DFT results

DFT (LDA) gives a two-dimensional crystal of TaSn2S4Se2 (space group Cm) (2 ML) (remark: doubtful) an electron work function of 5.65 eV. DFT (PBEsol) predicts that a (10-10) slab of MgZn2-type Mg2Eu (thickness t = 16.2 Å) has a net magnetic moment μ of 2.45 Bohr magnetons per atom. r2SCAN+SOC predicts that a neutral vacancy on the Ba sublattice (VBa) (12-fold site) in Ba3Ti2S7 (space group I4/mmm) (24-atom supercell, referenced to the pure elements) (remark: doubtful: it includes the strain energy of another functional's geometry) has an E_form of 7.56 eV. HSE12s gives a (0001) slab of Sc4Ir3 (space group R-3m) (thickness t = 14.6 Å) (remark: doubtful: it includes the strain energy of another functional's geometry) an E_surf of 1.14 J/m². DFT (PBEsol) predicts that neutral Mo on the Li site (MoLi) (site 1 of 2) in LiMoS2 (space group P-1) (cell size N_atoms = 32) has a cell spin magnetic moment of 1 μB and a maximum spin magnetic moment on a single atom of 0.485 μB. optB88-vdW gives Ta2NbNi3Al6 (space group Cm) a density of electronic states g(E) within roughly 0.4 eV on either side of the Fermi level of 0.642 states/eV per atom. DFT (r2SCAN) gives HfZrTiNi4As3P (space group Pm) a ρ_calc of 8.097 g/cm3, an average nearest-neighbor distance of 2.420 Å, an a-axis lattice constant of 6.267 Å, a b lattice parameter of 3.709 Å, a cell length c of 7.132 Å and a ∠(a, c) of the conventional cell of 91.15 deg. DFT (PBEsol) predicts that an O dopant on a F site (OF) in rhodium trifluoride (space group Fd-3m) (sublattice concentration 1/24) has a substitution energy E_sub of 1.04 eV. hybrid DFT (HSE06) gives a (110) slab of ScAuAg (space group P4/mmm) (thickness t = 7.4 Å) a calculated energy band gap of 0.00 eV. vdW-DF2 predicts that a Bi dopant on a Te site (BiTe) (site 1 of 4) in Pd3SeSTe4 (space group Cm) (sublattice concentration 1/12) has a density of electronic states g(E) within roughly 0.4 eV on either side of the Fermi level of 0.565 states/eV per atom. r2SCAN+SOC gives Ge substituting for Bi (4-fold site) in Ba2Pd4SbBi3 (space group C222) (1 in 9) (remark: doubtful: it includes the strain energy of another functional's geometry) a substitution energy E_sub of -0.18 eV. r2SCAN+D4 predicts that a (11-20) slab of Ba2AuN (space group R-3m) (thickness t = 18.0 Å) has a CBM depth below vacuum of 1.79 eV.